Computed values

Within r2SCANh, BaAg2SnS4 (I222) is found to have an E_f of -0.96 eV per atom.